1. zincblende GaSb, K(i) center: r2SCAN+rVV10 QTAIM charge of the K atom with the defect in the +1 charge state 0.62 e